First-principles data

r2SCAN meta-GGA gives LaNi4Pt in Cmmm a maximum atomic magnetic moment μ_max of 0.56 Bohr magnetons, a μ_0M of 0.23 T, a magnitude of the spin polarisation P at the Fermi energy of 54 % and a min(E_non-FM) − E_FM of 25 meV per magnetic atom.
r2SCAN+U gives MgTi5O10 in P21 a maximum atomic magnetic moment μ_max of 0.63 Bohr magnetons and a μ_0M of 0.00 T.
r2SCAN meta-GGA gives Fe2Ni5Al in I4/mmm a maximum atomic magnetic moment μ_max of 2.96 Bohr magnetons, a μ_0M of 1.05 T, a magnitude of the spin polarisation P at the Fermi energy of 38 % and a min(E_non-FM) − E_FM of 11 meV per magnetic atom.
r2SCAN meta-GGA gives Ta2CoSi2 in C2/m a maximum atomic magnetic moment μ_max of 0.62 Bohr magnetons, a μ_0M of 0.00 T, a magnitude of the spin polarisation P at the Fermi energy of 0.00 % and a min(E_non-FM) − E_FM of -20 meV per magnetic atom.